First-principles data

clean W(110), reaction C8H10N* + H2 → PhNMe2 + H* at a full inhibitor layer of N,N-dimethylaniline (bound by PhNMe2 → C8H10N* + ½ H2; 2.0 per nm²), 1.48 nm² cell, gas at 10 Pa | transition-state theory on r2SCAN+rVV10 (remark: this method missed its lab check on layers' densities and losses; other bonds change too; the loss may only thin the layer) | log10 of the net rate per site in s⁻¹ at 150 °C, ignoring competing reactions -25.1 | log10 of the net rate per site in s⁻¹ at 250 °C, ignoring competing reactions -16.2 | log10 of the net rate per site in s⁻¹ at 350 °C, ignoring competing reactions -10.3 | log10 of the net rate per site in s⁻¹ at 450 °C, ignoring competing reactions -6.4
pristine (100) surface of TiN, tricarbonyl(trimethylenemethane)ruthenium adsorbed on a full inhibitor layer of trimethoxy(phenyl)silane (bound by SiPh(OMe)3 → SiC8H11O2* + CH3O*; 1.1 per nm²), less one molecule per cell,, 1.78 nm² cell | r2SCAN+rVV10 (remark: not checked against measurements; its electronic state is in doubt) | E$_{ads}$ of the molecule (negative = bound) -1.03 eV
amorphous SiO$_{2}$ with 4.1 OH per 100 Å² of surface, reaction O-[C3H9Si]* + LaCp3 → O-La(C5H5)2* + [C3H9Si]C5H5 (LaCp3 = tris(cyclopentadienyl)lanthanum) at a full inhibitor layer of (dimethylamino)trimethylsilane (bound by SiMe3(NMe2) + H* → SiC3H9* + C2H7N; 2.8 per nm²), 1.45 nm² cell, gas at 10 Pa | transition-state theory on optB88-vdW//r2SCAN+rVV10 (remark: not checked against measurements; a higher saddle may lie on the way; from a constrained structure, not a true saddle; one patch of a glass that a learned potential made; the slab has a lower form; the true top may be higher; with estimated vibrations) | log10 of the net rate per site in s⁻¹ at 150 °C, ignoring competing reactions -18.6 | log10 of the net rate per site in s⁻¹ at 250 °C, ignoring competing reactions -15.4 | log10 of the net rate per site in s⁻¹ at 350 °C, ignoring competing reactions -13.2
bare amorphous HfO2, reaction Ru(tmm)(CO)3 → Ru(tmm)(CO)2* + CO (Ru(tmm)(CO)3 = tricarbonyl(trimethylenemethane)ruthenium), 1.19 nm² cell, gas at 10 Pa | transition-state theory on ωB97M-V//r2SCAN+rVV10 (remark: r2SCAN+rVV10 missed its lab check on sticking probabilities; one patch of a glass that a learned potential made) | log10 k$_{r}$ (reverse reaction, k$_{r}$ in s⁻¹) at 250 °C 2.8 | log10 of the reactive uptake coefficient at 250 °C -7.0
clean Cu(111), reaction CoCp(CO)2 → Co(C5H5)(CO)* + CO* (CoCp(CO)2 = dicarbonyl(cyclopentadienyl)cobalt) at a full inhibitor layer of aniline (bound by aniline → C6H6N* + ½ H2; 5.4 per nm²), less one molecule per cell,, 1.48 nm² cell, gas at 10 Pa | transition-state theory on r2SCAN+rVV10 (remark: not checked against measurements; from a constrained structure, not a true saddle; the top may be a constrained point on the way into the layer; with estimated vibrations) | log10 of the first-order pre-exponential factor for reaction of the adsorbed species in s⁻¹ at 250 °C 13.0 | lg(k/s⁻¹) for the reaction starting from the adsorbed state, 250 °C -8.9
amorphous InGaZnO$_{4}$ with 6.9 OH per 100 Å² of surface, RuO4 adsorbed, 1.16 nm² cell, gas at 10 Pa | transition-state theory on rev-vdW-DF2//r2SCAN+rVV10 (remark: not checked against measurements; one patch of a glass that a learned potential made; the slab has a lower form) | log10 of the equilibrium fractional coverage by the intact molecule at 250 °C, ignoring reactions -7.5
bare Ru(0001), Co(CO)3(NO) adsorbed on a full inhibitor layer of (dimethylamino)trimethylsilane (bound by SiMe3(NMe2) → SiC5H14N* + ½ H2; 1.9 per nm²), less one molecule per cell,, 1.57 nm² cell | rev-vdW-DF2//r2SCAN+rVV10 (remark: not checked against measurements) | E$_{ads}$ of the molecule (negative = bound) -3.27 eV
hydroxylated wurtzite ZnO(0001), with 5.6 bridging OH per nm², reaction O-H* + Ru(EtCp)2 → O-Ru(EtCp)* + EtCpH (Ru(EtCp)2 = bis(ethylcyclopentadienyl)ruthenium) at a full inhibitor layer of aniline (bound by aniline + OH* → C6H6N* + H2O; 4.9 per nm²), 1.44 nm² cell, gas at 10 Pa | transition-state theory on HSE06-D3(BJ)//r2SCAN+rVV10 (remark: not checked against measurements; from a constrained structure, not a true saddle; its electronic state is in doubt; the final products' energy is unknown; the polar slab has an unscreened field; with estimated vibrations) | log10 of the net rate per site in s⁻¹ at 150 °C, ignoring competing reactions -120.7 | log10 of the net rate per site in s⁻¹ at 250 °C, ignoring competing reactions -97.9 | log10 of the net rate per site in s⁻¹ at 350 °C, ignoring competing reactions -82.4
bare Mo(110), Mo(CO)6 adsorbed on a full inhibitor layer of iodoethane (bound by EtI → C2H5* + I*; 2.6 per nm²), less one molecule per cell,, 1.54 nm² cell | rev-vdW-DF2//r2SCAN+rVV10 (remark: not checked against measurements; it binds more strongly between the inhibitors) | E$_{ads}$ of the molecule (negative = bound) -0.53 eV
a-Si$_{3}$N$_{4}$ surface bearing 4.3 NH$_{2}$ groups and 4.3 NH groups per nm², reaction N-H* + Mn(iPr-amd)2 → N-Mn(iPr-amd)* + HiPr-amd (Mn(iPr-amd)2 = bis(N,N'-diisopropylacetamidinato)manganese), 2.33 nm² cell, gas at 10 Pa | transition-state theory on optB88-vdW//r2SCAN+rVV10 (remark: not checked against measurements; its edge-sharing tetrahedra may be unusually reactive; one patch of a glass that a learned potential made; the slab has a lower form) | Arrhenius activation energy for product desorption into the gas phase at 250 °C 1.36 eV | log10 k in s⁻¹ for the product desorption step at 250 °C 6.8
amorphous Al$_{2}$O$_{3}$ with 7.2 OH per 100 Å² of surface, reaction SiH3Cl → SiH3* + Cl* (with one of the surface's OH pulled off it and onto the Si in the product's settled form, so that the unit has no bond to the surface), 1.11 nm² cell | r2SCAN+rVV10 (remark: this method missed its lab check on barriers; a lower path may exist; includes a surface proton's move; one patch of a glass that a learned potential made; the slab has a lower form) | activation barrier from the adsorbed state 1.24 eV
amorphous MoO3 with 4.1 OH per nm² (a model of molybdenum's native oxide) versus amorphous SiO2 with 4.1 OH per nm², initial uptake of bis(cyclopentadienyl)ruthenium with no inhibitor, precursor at 10 Pa | transition-state theory on rev-vdW-DF2//r2SCAN+rVV10 (no better than guessing on published processes) (remark: this method missed its lab check on sticking probabilities; first steps on ideal surfaces, not a film's selectivity; one patch of a glass that a learned potential made; the slab has a lower form; this approach missed its lab check on selectivity; uptake on oxidised Mo is rough) | lg of the uptake rate on surface-oxidised Mo relative to that on SiO$_{2}$, at 150 °C 5.9 | lg of the uptake rate on surface-oxidised Mo relative to that on SiO$_{2}$, at 250 °C 3.9 | lg of the uptake rate on surface-oxidised Mo relative to that on SiO$_{2}$, at 350 °C 2.6
theta-TaN(0001), NH-terminated, with NH filling all sites of the next N layer, reaction N-H* + Hf(NMe2)4 → N-Hf(NMe2)3* + HNMe2 (Hf(NMe2)4 = tetrakis(dimethylamido)hafnium), 0.89 nm² cell, gas at 10 Pa | transition-state theory on optB88-vdW//r2SCAN+rVV10 (remark: r2SCAN+rVV10 missed its lab check on sticking probabilities; a structure isn't fully relaxed; crowded by its periodic images; its electronic state is in doubt) | Arrhenius activation energy of the reaction from the adsorbed state at 250 °C 0.87 eV | lg(k/s⁻¹) for the reaction starting from the adsorbed state, 250 °C 0.1 | log10 k$_{r}$ (reverse reaction, k$_{r}$ in s⁻¹) at 250 °C 7.0
CoSi$_{2}$(111) terminating in a Si-Co-Si sandwich layer, without adsorbates, inhibitor layer of aniline (bound by aniline → C6H6N* + H*), 1.10 nm² cell, 0.9 molecules per nm² | r2SCAN+rVV10 | A$_{vdW}$/A$_{surface}$, with A$_{vdW}$ the area covered by the molecules' van der Waals spheres 0.32 | largest pinhole diameter 5.8 angstrom | ⟨z$_{top}$⟩ of the adsorbed molecules relative to the surface 5.0 angstrom
amorphous Si2N2O with 1.7 NH2, 3.4 OH and 3.4 NH per nm², reaction O-[C3H9Si]* + Ru(EtCp)2 → O-Ru(EtCp)* + [C3H9Si]EtCp (Ru(EtCp)2 = bis(ethylcyclopentadienyl)ruthenium) at a full inhibitor layer of (dimethylamino)trimethylsilane (bound by SiMe3(NMe2) + H* → SiC3H9* + C2H7N; 2.5 per nm²), less one molecule per cell,, 1.18 nm² cell | HSE06-D3(BJ)//r2SCAN+rVV10 (remark: not checked against measurements; a higher saddle may lie on the way; from a constrained structure, not a true saddle; its edge-sharing tetrahedra may be unusually reactive; one patch of a glass that a learned potential made; the slab has a lower form) | transition-state energy relative to the separated reactants 3.60 eV | activation barrier from the adsorbed state 4.42 eV
Cu$_{2}$O(100) with a bridging OH density of 5.6 nm⁻², as a model of the native oxide on Cu, reaction O-H* + Ru(EtCp)2 → O-Ru(EtCp)* + EtCpH (Ru(EtCp)2 = bis(ethylcyclopentadienyl)ruthenium), 1.43 nm² cell, gas at 10 Pa | transition-state theory on r2SCAN+rVV10 (remark: this method missed its lab check on sticking probabilities) | log10 of the first-order pre-exponential factor for reaction of the adsorbed species in s⁻¹ at 250 °C 12.8 | lg(k/s⁻¹) for the reaction starting from the adsorbed state, 250 °C -6.5
amorphous Ta$_{2}$O$_{5}$ at 4.7 OH·nm⁻² bearing the O-Ru(EtCp)* species left when Ru(EtCp)(NC4H4) reacts with O-H* and loses its pyrrolyl ligand as pyrrole, reaction Ru(EtCp)* + H2 → RuH(EtCp)* + H* (with that H on an atom that held the fragment), 1.27 nm² cell | r2SCAN+rVV10 (remark: not checked against measurements; one patch of a glass that a learned potential made; the slab has a lower form) | activation barrier from the adsorbed state 1.32 eV | transition-state energy relative to the separated reactants 0.92 eV | adsorbed-product state energy with respect to the isolated reactants 0.43 eV
disordered RuO$_{2}$ adlayer on Ru(0001) with surface OH coverage of 3.8 per nm² (model of native RuOx on Ru), reaction O-H* + MoO2Br2 → O-MoOBr2(OH)*, 1.57 nm² cell | r2SCAN+rVV10 (remark: a structure isn't fully relaxed; one patch of a glass that a learned potential made; other bonds change too) | d$_{TS}$(H–O) of the bond formed in the reaction 1.10 angstrom | d$_{TS}$(Mo–O) of the bond formed in the reaction 1.89 angstrom | d$_{TS}$(O–H) of the bond cleaved in the reaction 1.36 angstrom | TS imaginary frequency (lower bound) 422 cm^-1
Si$_{0.5}$Ge$_{0.5}$(100):OH,H with OH on Si and H on Ge in each dimer, alternating sides along the row, reaction Ge-H* + Ru(tmm)(CO)3 → Ge-Ru(CO)3(tmm·H)* (Ru(tmm)(CO)3 = tricarbonyl(trimethylenemethane)ruthenium) at a full inhibitor layer of (dimethylamino)trimethylsilane (bound by SiMe3(NMe2) + H* → SiC3H9* + C2H7N; 3.3 per nm²), 1.22 nm² cell, gas at 10 Pa | transition-state theory on r2SCAN+rVV10 (remark: not checked against measurements; a structure isn't fully relaxed; from a constrained structure, not a true saddle; one random arrangement of the alloy; with estimated vibrations) | Arrhenius activation energy of the reaction from the adsorbed state at 250 °C 4.61 eV | log10 of the first-order pre-exponential factor for reaction of the adsorbed species in s⁻¹ at 250 °C 12.8 | lg(k/s⁻¹) for the reaction starting from the adsorbed state, 250 °C -31.5 | log10 of the reactive uptake coefficient at 250 °C -45.6
Ge(100)-(2×1):H with one H per dimer atom, MoF6 adsorbed, 1.28 nm² cell | transition-state theory on rev-vdW-DF2//r2SCAN+rVV10 (remark: not checked against measurements; an electron probably moves on adsorption) | Arrhenius E$_{des}$ for intact molecular desorption at 250 °C 0.55 eV | log10[k$_{des}$,mol (s⁻¹)] at 150 °C 8.1 | log10[k$_{des}$,mol (s⁻¹)] at 250 °C 9.4 | log10[k$_{des}$,mol (s⁻¹)] at 350 °C 10.2 | log10[k$_{des}$,mol (s⁻¹)] at 450 °C 10.8
amorphous TiO$_{2}$ with 4.1 OH per 100 Å² of surface, bis(acetylacetonato)dicarbonylruthenium adsorbed, 1.46 nm² cell | transition-state theory on r2SCAN+rVV10 (remark: not checked against measurements; a lower, reacted state exists; one patch of a glass that a learned potential made) | Arrhenius E$_{des}$ for intact molecular desorption at 250 °C 1.20 eV | log10 of the prefactor of molecular desorption in s⁻¹ at 250 °C 20.3 | log10[k$_{des}$,mol (s⁻¹)] at 150 °C 6.0 | log10[k$_{des}$,mol (s⁻¹)] at 250 °C 8.8 | log10[k$_{des}$,mol (s⁻¹)] at 350 °C 10.6 | log10[k$_{des}$,mol (s⁻¹)] at 450 °C 11.9
hydroxylated (0001) face of hexagonal La$_{2}$O$_{3}$ at an areal OH density of 10.0 nm⁻², reaction Ru(dmbd)(CO)3 → Ru(dmbd)(CO)2* + CO (Ru(dmbd)(CO)3 = tricarbonyl(2,3-dimethylbutadiene)ruthenium), 1.20 nm² cell, gas at 10 Pa | transition-state theory on HSE06-D3(BJ)//r2SCAN+rVV10 (remark: r2SCAN+rVV10 missed its lab check on sticking probabilities; a lower path may exist; the slab has a lower form; the surface has many forms, and lower ones may exist) | log10 of the net rate per site in s⁻¹ at 150 °C, ignoring competing reactions -8.7 | log10 of the net rate per site in s⁻¹ at 250 °C, ignoring competing reactions -7.3 | log10 of the net rate per site in s⁻¹ at 350 °C, ignoring competing reactions -6.4 | log10 of the net rate per site in s⁻¹ at 450 °C, ignoring competing reactions -5.7